LaSn2BiO6 (R-3)
functional: DFT-PBEsol
ΔEf: -1.7 eV per atom

SrCuSe₂ (Cmcm)
functional: DFT (r2SCAN)
ΔEf: -1.2 eV per atom

PtPdSi2 (R3m)
functional: RPA@r2SCAN
remark: doubtful: it includes the strain energy of another functional's geometry
ΔEf: -0.2 eV per atom

SrPtSn (P2₁3)
functional: PET-OMat-S (machine-learned potential)
ΔEf: -0.8 eV per atom

Ti₂MnPd₂CoAl₂ (P4̄m2)
functional: hybrid DFT (HSE06)
remark: doubtful
ΔEf: -0.6 eV per atom

Co₇Sn (Fm3̄m)
functional: DFT (LDA)
remark: doubtful: it includes the strain energy of another functional's geometry
ΔEf: 0.2 eV per atom

LaZrPd6 (P4/mmm)
functional: MACE-MPA-0 (machine-learned potential)
ΔEf: -0.8 eV per atom

CsK2F3 (P-3m1)
functional: PET-MAD-S 1.6+D3(BJ) (machine-learned potential)
ΔEf: -3.0 eV per atom